Computed values

When a 4-atom Ag cluster on the bare ZrN(100) surface (lowest-energy structure lying parallel to the surface) is calculated with r²SCAN+rVV10, the d_min(Ag-Ag) in the cluster is 2.72 Å, the shortest distance to a surface N atom is 2.71 Å, the cluster charge by Bader (QTAIM) partitioning is -1.17 e, the Hirshfeld-partitioned net spin moment on the supported cluster is 0.0 Bohr magnetons and the cluster–substrate binding energy excluding the relaxation of the detached cluster (positive = bound) is 4.96 eV.
When the reaction Si3H8(g) + H* → Si2H5* + SiH4(g) (exchange with a surface group; the molecule's Si atom gives one of its own H atoms to the leaving group, and takes the surface's) at a surface Si atom at a step's edge on H/Si(001)-(2×1) with unrebonded SB-type steps (surface supercell of 4.73 nm²) is calculated with r²SCAN+rVV10, the Si-Si internuclear distance across the new bond in the optimized product structure is 2.35 Å and the d(Si-H) of the new bond, product is 1.49 Å.
When polar o-ZrO2 with 6.25% of the cations replaced by Y and 1.56% of the O sites left vacant as compensation ((111) thin film, in-plane biaxial strain +2%, one Zr30Y2O63 quasirandom supercell, homogeneous ferroelectric switching along the polar/spacer layer-exchange path) is calculated with PBEsol (remark: not checked against measurements), the transition-state energy for polarization switching, relative to the initial polar state is 15.1 meV per formula unit, the ΔE(reversed − initial), same dopant site occupancy is 9.6 meV per formula unit and the Psp (half the switching charge along c) is 41.0 μC/cm2.
When an In atom (bonded to 6 O; 3.76 Å from the defect) at interstitial H (charge -1; as H on metal; nearest metals In at 1.8 Å, In at 1.9 Å, In at 2.8 Å, In at 2.9 Å and In at 3.5 Å) in In2O3 with an amorphous structure is calculated with r2SCAN (remark: not checked against measurements; a learned potential made the glass; usually not the lowest form at this charge; without the cell's charged background, about 0.2 eV higher per unit of positive charge; with the core hole its sign may differ), the In 1s binding energy shift without final-state effects, relative to the In average in the defect-free film is -0.12 eV and the In 1s BE shift (initial state only, same atom, defective minus pristine) is 0.05 eV.
When a bilayer of GaSe-type Ga2SSe (Se-Ga-Ga-S from the bottom) on H-MoTe2 with its upper layer shifted 7/12 of the cell's long diagonal from AbA AbbA stacking (sites lettered from the bottom, anions in capitals, strained to a common lattice, AbA BccB is at 1/3) is calculated with r²SCAN+rVV10 (remark: not checked against measurements), the energy relative to AbA BccB stacking is 13.71 meV per unit cell, the distance from the top atomic plane of the lower layer to the bottom atomic plane of the upper layer is 3.544 Å and the electrostatic potential jump from the vacuum below to the vacuum above is -145.5 mV.
We ran HSE06 on r²SCAN geometries on an O atom (bonded to 2 Ga and 2 Zn; 3.05 Å from the defect) at interstitial H (charge -1; as a hydroxyl; nearest metals Ga at 2.2 Å, Ga at 2.4 Å, Zn at 2.4 Å, Zn at 2.6 Å and Zn at 2.7 Å) in amorphous Ga-Zn oxide (Ga:Zn = 1:1) (remark: such values missed their lab check; a learned potential made the glass; metals trap two of the electrons, and in HSE06 such forms are almost never as stable as charge +1; includes a lasting rearrangement of the glass) and found that its C_Q(¹⁷O) is -3.55 MHz.
When the reaction SiH2Cl2(g) → SiHCl2* + H* (dissociative adsorption) at the two atoms of one dimer (bare Si and bare Si) on clean Si(001)-2×1 with a single Ga atom immediately beneath the site (surface supercell of 2.36 nm²) is calculated with HSE06-D3(BJ)//r²SCAN+rVV10 (remark: not checked against measurements), the adsorption energy before reaction (negative if bound) is -0.52 eV and the E_rxn (product vs. separated reactants) is -2.60 eV.
When aqueous Ge-O scission with H3PO4 as the etching species (GeCl3-OGeH3 cluster for GeO2) (1 M etchant, 3 more waters treated explicitly, associative channel) is calculated with ωB97M-V/C-PCM//B3LYP-D4 (remark: this method missed its lab check), the G(product complex) − G(separated reactants) at 25 °C is 32.0 kJ/mol.
We ran r2SCAN on an O atom (bonded to 1 In and 3 Zn; 2.98 Å from the defect) at an O vacancy (charge +2; the missing O was bonded to 4 Zn; nearest metals Zn at 1.9 Å, Zn at 2.0 Å, Zn at 2.1 Å, Zn at 2.5 Å and Zn at 2.9 Å) in amorphous ternary oxide containing indium and zinc in a mole ratio of 1 to 5 (remark: not checked against measurements; a learned potential made the glass; without the cell's charged background, about 0.2 eV higher per unit of positive charge; with the core hole its sign may differ) and found that its O 1s binding energy shift without final-state effects, relative to the O average in the defect-free film is 0.29 eV and its O 1s BE shift (initial state only, same atom, defective minus pristine) is -0.01 eV.
We ran r²SCAN-D4//ωB97X-D3(BJ) on the gas-phase dissociative electron attachment e⁻ + nOctSH → CH3CH2CH2CH2CH2CH2CH2⁻ + CH2SH (parent molecule: 1-octanethiol) (remark: not checked against measurements) and found that its 0 K thermochemical limit for the reaction is 3.23 eV.
We ran ωB97X-D3(BJ) on gaseous NiCl2(thf) (name: dichloro(tetrahydrofuran)nickel) and found that its energy of zero-point vibrations is 3.324 eV.
We ran B2GP-PLYP-D3(BJ)//ωB97X-D3(BJ) on the gas-phase ion-pair formation e⁻ + GaBr3(NHMe2) → GaBr3⁻ + HNMe2⁺ + e⁻ (remark: not checked against measurements) and found that its 0 K thermochemical limit for the reaction is 7.81 eV.
We ran r²SCAN+rVV10 on the etch step (*O)2Si(OH)2 + H2O(g) + H2O(g) → (*O)Si(OH)3 + *OH + H2O(g) (H2O breaking the Si-O back bond, with a second H2O as the proton's relay; once the site has reacted with 1 H2O) on amorphous SiO2 slab terminated with OH at an areal density of 4.1 nm⁻² (reaction site: Si, initial bonds to O: 1.61, 1.63, 1.63 and 1.63 Å, bond broken: 1.63 Å, cell area: 1.45 nm²) (remark: one patch of a glass that a learned potential made; one site of one small amorphous model; the surface is metastable, as it has a lower form) and found that its Si-O distance at the transition state (a bond that the reaction forms) is 1.67 Å, its O-H distance at the transition state (a bond that the reaction forms, shorter of two) is 0.97 Å, its O-H distance at the transition state (a bond that the reaction forms, longer of two) is 1.01 Å, its O-H distance at the transition state (a bond that the reaction breaks, shorter of two) is 1.54 Å, its O-H distance at the transition state (a bond that the reaction breaks, longer of two) is 2.18 Å and its scissile Si–O bond length in the transition structure is 2.25 Å.
When gaseous AlMe2 (name: dimethylaluminium) is calculated with B2GP-PLYP-D3(BJ)//ωB97X-D3(BJ) (remark: not checked against measurements), the first vertical ionization energy is 6.97 eV, the vertical first electron affinity is 0.52 eV, the adiabatic electron affinity is 0.80 eV and the first VDE of the corresponding monoanion is 1.03 eV.
When the gas-phase reaction SiMe(NH2)3 → Si(NH2)3 + Me is calculated with ωB97M-V//PBE0-D3(BJ), the reaction enthalpy for bond cleavage at 298 K is 401.8 kJ/mol, the Gibbs free energy change of the reaction at 298 K and 1 bar is 352 kJ/mol, the Gibbs free energy change of the reaction at 500 K and 1 bar is 318 kJ/mol and the Gibbs free energy change of the reaction at 700 K and 1 bar is 285 kJ/mol.
We ran HSE06 (partly with r²SCAN force constants) + T-matrix and Boltzmann transport on Ti replacing Ga in monoclinic Ga2O3 (octahedral Ga site, +1 charge state, free-carrier scattering neglected, defect concentration 1×10²⁰ cm⁻³, directionally averaged) (remark: the same calculation in r2SCAN missed its lab check on dopants that give free carriers; the defect's scattering is probably a little low; the change in the bonds probably reaches beyond the atoms calculated) and found that its LTC at 300 K with the defect modelled solely by changes in interatomic force constants is 15.6 W/mK.